Task: estimate the Eliashberg theory (on r²SCAN's linear response, with PBEsol's spin-orbit correction) result for Au₂Sb₃ (R-3m, no. 166).
Answer: Sommerfeld coefficient γ in r2SCAN, with any correction for spin-orbit coupling 12.79 mJ/(mol K²), superconducting temperature by anisotropic Eliashberg theory in r2SCAN, with any correction for spin-orbit coupling 6.4 K, electron-phonon coupling λ 1.05, superconducting temperature by isotropic Eliashberg theory 6.2 K, spread of the superconducting gap over the Fermi surface in r2SCAN, with any correction for spin-orbit coupling 31 % and London penetration depth without defects in r2SCAN, with any correction for spin-orbit coupling 44 nm

Task: estimate the Boltzmann equation in r²SCAN+rVV10 result for Cu₂MgSnTe₄ (I-42m, no. 121).
Answer: ratio of the best direction's lattice thermal conductivity to the worst's at 300 K by the Boltzmann equation in r2SCAN 1.27, lattice thermal conductivity in its worst direction at 300 K by the Boltzmann equation in r2SCAN 5.08 W/(m K), mean width of the phonons, as a share of their frequency, in r2SCAN with dispersion forces at 300 K 1.5 % and mean lattice thermal conductivity at 300 K by the Boltzmann equation in r2SCAN 6.00 W/(m K)

In experiments on Al0.5Ga0.5As (alloy, F-43m), the thermal conductivity is 11 W/(m K) (alloy).
Q: What does Boltzmann equation in r²SCAN+rVV10 give for CuAu-ordered GaAlAs2 (P-4m2)?
A: The share of the lattice thermal conductivity that is tunnelling between modes at 300 K by the Boltzmann equation in r2SCAN is 0.00 %, the ratio of the best direction's lattice thermal conductivity to the worst's at 300 K by the Boltzmann equation in r2SCAN is 1.17, the lattice thermal conductivity in its worst direction at 300 K by the Boltzmann equation in r2SCAN is 40.15 W/(m K), the mean width of the phonons, as a share of their frequency, at 300 K by the Boltzmann equation in r2SCAN is 0.30 % and the mean lattice thermal conductivity in r2SCAN with dispersion forces at 300 K is 44.6 W/(m K).

Q: What does HSE06 give for BaZnAsF (P4/nmm, no. 129)?
A: The theoretical band gap is 1.01 eV.

Task: estimate the r²SCAN+rVV10 result for Mg₂GaSbN₄ (Pmn2₁, no. 31).
Answer: theoretical band gap 1.85 eV

Task: estimate the r2SCAN result for AgHgS (C2/m).
Answer: bulk modulus 27 GPa

Task: estimate the PBEsol result for ordered AgIn₀.₅Ga₀.₅Te₂ (I-4, no. 82) (temperature: 300).
Answer: lattice thermal conductivity along c at 300 K by the Boltzmann equation in PBEsol 2.22 W/(m K)

Q: What does Meep, on r²SCAN with the gap of HSE06 give for LiPrAsH (P4/nmm, no. 129)?
A: The wire-grid extinction ratio at 365 nm is 25.3 dB and the wire-grid transmittance at 365 nm is 66 %.

Q: What does r2SCAN give for Ta₂BC (R-3m, no. 166)?
A: The volume is 11.6 Å³/atom.

Q: What does r²SCAN+rVV10 give for ordered SrHf₀.₂₅Ti₀.₇₅O₃ (Cmmm, no. 65)?
A: The volume is 12.4 Å³/atom.

Task: estimate the r2SCAN result for ScIn₂S₄ (C2/m, no. 12).
Answer: density 4.13 g/cm³, energy above competing phases 66 meV/atom and cohesive energy 4.14 eV/atom

Task: estimate the r2SCAN result for Nb3P (Pm-3n).
Answer: energy of formation -0.50 eV/atom